crystal & space group & system & method & remark & result \\
\hline
LaYZn2As2O2 & P4mm & electrons & r2SCAN+SOC & - & thermoelectric power at 600 K and a carrier density of 1e+18 cm⁻³ -461 uV/K; thermoelectric power at 600 K and a carrier density of 1e+19 cm⁻³ -269 uV/K; thermoelectric power at 600 K and a carrier density of 1e+20 cm⁻³ -119 uV/K; thermoelectric power at 600 K and a carrier density of 1e+21 cm⁻³ -70 uV/K \\
ScSnNbO$_6$ & P4$_2$nm & p-type carriers & r2SCAN+SOC & - & thermoelectric power at 600 K and a carrier density of 1e+18 cm⁻³ 662 uV/K; thermoelectric power at 600 K and a carrier density of 1e+19 cm⁻³ 464 uV/K; thermoelectric power at 600 K and a carrier density of 1e+20 cm⁻³ 270 uV/K; thermoelectric power at 600 K and a carrier density of 1e+21 cm⁻³ 101 uV/K \\
zinc-blende ZnPo & - & p-type carriers & r2SCAN+SOC & The undoped crystal's own electrons and holes change the coefficient by 10 μV/K or more up to 10¹⁹ per cm³ at 300 K, up to 10¹⁹ at 600 K and up to 10²⁰ at 900 K, and the second set's often at heavier doping and lower temperature too. Those values, of which some even have their sign reversed, hang on the gap, and on giving electrons and holes the same relaxation time. r2SCAN can close a real gap. HSE06 gives these bands no gap & thermoelectric power at 600 K and a carrier density of 1e+18 cm⁻³ -45 uV/K; thermoelectric power at 600 K and a carrier density of 1e+19 cm⁻³ 74 uV/K; thermoelectric power at 600 K and a carrier density of 1e+20 cm⁻³ 131 uV/K \\
Ba3In2P4 & C2/c & holes & r2SCAN+SOC & - & thermoelectric power at 600 K and a carrier density of 1e+18 cm⁻³ 554 uV/K; thermoelectric power at 600 K and a carrier density of 1e+19 cm⁻³ 358 uV/K; thermoelectric power at 600 K and a carrier density of 1e+20 cm⁻³ 181 uV/K; thermoelectric power at 600 K and a carrier density of 1e+21 cm⁻³ 76 uV/K \\
CuAu-I ordered InGaAs2 & P-4m2 & holes & HSE06+SOC & - & thermoelectric power at 600 K and a carrier density of 1e+18 cm⁻³ 526 uV/K; thermoelectric power at 600 K and a carrier density of 1e+19 cm⁻³ 337 uV/K; thermoelectric power at 600 K and a carrier density of 1e+20 cm⁻³ 172 uV/K; thermoelectric power at 600 K and a carrier density of 1e+21 cm⁻³ 69 uV/K \\
Ag$_3$MoO$_3$F$_3$ & R3 & p-type carriers & r2SCAN+SOC & - & thermoelectric power at 600 K and a carrier density of 1e+18 cm⁻³ 782 uV/K; thermoelectric power at 600 K and a carrier density of 1e+19 cm⁻³ 584 uV/K; thermoelectric power at 600 K and a carrier density of 1e+20 cm⁻³ 386 uV/K; thermoelectric power at 600 K and a carrier density of 1e+21 cm⁻³ 190 uV/K \\
defect chalcopyrite HgAl2Se4 & I-4 & electrons & HSE06+SOC & - & thermoelectric power at 600 K and a carrier density of 1e+18 cm⁻³ -380 uV/K; thermoelectric power at 600 K and a carrier density of 1e+19 cm⁻³ -193 uV/K; thermoelectric power at 600 K and a carrier density of 1e+20 cm⁻³ -67 uV/K \\
PZT 20/80 & Cmm2 & electron carriers & r2SCAN+SOC & - & thermoelectric power at 600 K and a carrier density of 1e+18 cm⁻³ -667 uV/K; thermoelectric power at 600 K and a carrier density of 1e+19 cm⁻³ -468 uV/K; thermoelectric power at 600 K and a carrier density of 1e+20 cm⁻³ -270 uV/K; thermoelectric power at 600 K and a carrier density of 1e+21 cm⁻³ -75 uV/K \\
TeSe$_2$O$_6$ & P2$_1$/c & p-type carriers & HSE06+SOC & - & thermoelectric power at 600 K and a carrier density of 1e+18 cm⁻³ 615 uV/K; thermoelectric power at 600 K and a carrier density of 1e+19 cm⁻³ 417 uV/K; thermoelectric power at 600 K and a carrier density of 1e+20 cm⁻³ 226 uV/K; thermoelectric power at 600 K and a carrier density of 1e+21 cm⁻³ 65 uV/K \\
Y$_2$CrO$_6$ & C2/c & electron carriers & HSE06+SOC & - & thermoelectric power at 600 K and a carrier density of 1e+18 cm⁻³ -797 uV/K; thermoelectric power at 600 K and a carrier density of 1e+19 cm⁻³ -599 uV/K; thermoelectric power at 600 K and a carrier density of 1e+20 cm⁻³ -402 uV/K; thermoelectric power at 600 K and a carrier density of 1e+21 cm⁻³ -212 uV/K \\
scheelite-type ScVO4 & I41/a & electrons & r2SCAN+SOC & - & thermoelectric power at 600 K and a carrier density of 1e+18 cm⁻³ -844 uV/K; thermoelectric power at 600 K and a carrier density of 1e+19 cm⁻³ -646 uV/K; thermoelectric power at 600 K and a carrier density of 1e+20 cm⁻³ -448 uV/K; thermoelectric power at 600 K and a carrier density of 1e+21 cm⁻³ -252 uV/K \\
K$_2$Al$_2$O$_3$F$_2$ & C2/m & p-type carriers & HSE06+SOC & - & thermoelectric power at 600 K and a carrier density of 1e+18 cm⁻³ 731 uV/K; thermoelectric power at 600 K and a carrier density of 1e+19 cm⁻³ 532 uV/K; thermoelectric power at 600 K and a carrier density of 1e+20 cm⁻³ 334 uV/K; thermoelectric power at 600 K and a carrier density of 1e+21 cm⁻³ 138 uV/K \\
TiNb$_3$O$_6$ & R$\bar{3}$ & electron carriers & r2SCAN+U+SOC & The undoped crystal's own electrons and holes change the coefficient by 10 μV/K or more up to 10¹⁸ per cm³ at 600 K and up to 10²⁰ at 900 K, and the second set's often at heavier doping and lower temperature too. Those values, of which some even have their sign reversed, hang on the gap, and on giving electrons and holes the same relaxation time. HSE06 gives these bands a gap of 1.36 eV & thermoelectric power at 600 K and a carrier density of 1e+18 cm⁻³ -368 uV/K; thermoelectric power at 600 K and a carrier density of 1e+19 cm⁻³ -558 uV/K; thermoelectric power at 600 K and a carrier density of 1e+20 cm⁻³ -367 uV/K; thermoelectric power at 600 K and a carrier density of 1e+21 cm⁻³ -166 uV/K \\
Na4Ti5O12 & C2/m & electrons & r2SCAN+SOC & The electrons are so heavy that they may hop rather than move in bands, which the calculation assumes & thermoelectric power at 600 K and a carrier density of 1e+18 cm⁻³ -804 uV/K; thermoelectric power at 600 K and a carrier density of 1e+19 cm⁻³ -605 uV/K; thermoelectric power at 600 K and a carrier density of 1e+20 cm⁻³ -407 uV/K; thermoelectric power at 600 K and a carrier density of 1e+21 cm⁻³ -211 uV/K \\
Mo$_2$TeSe$_2$S & P3m1 & p-type carriers & HSE06+SOC & - & thermoelectric power at 600 K and a carrier density of 1e+18 cm⁻³ 16 uV/K; thermoelectric power at 600 K and a carrier density of 1e+19 cm⁻³ 17 uV/K; thermoelectric power at 600 K and a carrier density of 1e+20 cm⁻³ 23 uV/K; thermoelectric power at 600 K and a carrier density of 1e+21 cm⁻³ 34 uV/K \\
RbGeIO6 & P312 & holes & HSE06+SOC & The holes are so heavy that they may hop rather than move in bands, which the calculation assumes & thermoelectric power at 600 K and a carrier density of 1e+18 cm⁻³ 893 uV/K; thermoelectric power at 600 K and a carrier density of 1e+19 cm⁻³ 694 uV/K; thermoelectric power at 600 K and a carrier density of 1e+20 cm⁻³ 496 uV/K; thermoelectric power at 600 K and a carrier density of 1e+21 cm⁻³ 296 uV/K \\